Calculated properties

* rhombohedral CoPt2Al4 in R-3m, rhombohedral, (0001) surface plane, 13.5 Å film: hybrid DFT (HSE06) work function 4.4 eV
* orthorhombic Rb2PdF2Cl2 in Pmm2, orthorhombic, neutral chlorine interstitial, 28-atom cell: DFT-PBEsol net spin moment of the cell 1 μB, largest spin moment on one atom 0.278 μB
* triclinic AsNbO4 in P-1, triclinic, 2D form, 1 layer: HISS+SOC computed band gap 5.0 eV
* Mo4C3 in R3m, (11-20) surface, 7.5 Å film: HSE12 density of states within about 0.2 eV of the Fermi level 0.296 states/eV per atom
* Mg2C in Fm-3m, (110) surface, 15.3 Å film: TASK ionization energy 3.7 eV
* tetragonal Pd5Cu4 in I4/mmm, tetragonal, (1 0 1) surface plane, 6.7 Å film: SOGGA work function 4.9 eV
* trigonal CuAs2Se in P3m1, trigonal: DFT (LDA) bulk modulus 64 GPa
* CaLa2Zn in Immm, (001) surface, 6.1 Å film: r²SCAN+SOC work function 2.7 eV
* Mg3PtAu2 in P4/mmm, (110) surface, 4.5 Å film: hybrid DFT (HSE06) computed band gap 0.0 eV
* monoclinic Cd4GeSe6 in Cc, monoclinic, phosphorus atom occupying a selenium lattice site (site 1 of 6), 1 in 24: DFT (r2SCAN) net spin moment of the cell 1 μB, largest spin moment on one atom 0.409 μB
* orthorhombic sodium trifluorocuprate (NaCuF3) in Pnma, orthorhombic, (0 0 1) surface plane, 8.1 Å film: SOGGA (remark: doubtful) work function 5.7 eV
* Ti5InBi2 in C2/c, neutral In-on-Bi antisite, 32-atom cell: rMS-RPBEl density of states within about 0.4 eV of the Fermi level 0.966 states/eV per atom